We ran r²SCAN+D3(BJ)-ATM on substitutional Cu on the Zn site in Mg2SnZnO4 (space group Pmm2, #25) (1 in every 4 substituted) and found that its net spin moment of the cell is 1 μB and its largest spin moment on one atom is 0.516 μB.
We ran GGA-PBEsol on Y2SnC(11-20) surface (space group R-3m, #166) (slab thickness = 7.2 Å) and found that its surface energy is 1.3 J/m2.
We ran PBEsol+DMFT on substitutional In on the Au site (site 4 of 4) in Mn2Au9Ag (space group P4/mmm, #123) (1 in every 18 substituted) (remark: not the ground state) and found that its largest lasting moment of a d shell in the paramagnet is 3.900 μB and its largest instantaneous moment of a d shell is 3.974 μB.
We ran PET-OMat-S (machine-learned potential) on substitutional Al on the Ge site in Zr5SnGe2 (space group Fmmm, #69) (1 in every 8 substituted) and found that its substitution energy is 1.2 eV.